* Li2RaSiS4 (I-42m): PET-MAD-S 1.6 (machine-learned potential) bulk modulus 44 GPa
* Ni7Al (I4/mmm): PET-OMat-S (machine-learned potential) bulk modulus 197 GPa
* MnPt5 (C2/m): PET-OMat-S (machine-learned potential) (remark: not the ground state) bulk modulus 172 GPa
* PdTl2F6 (P-3m1): DFT (LDA) bulk modulus 46 GPa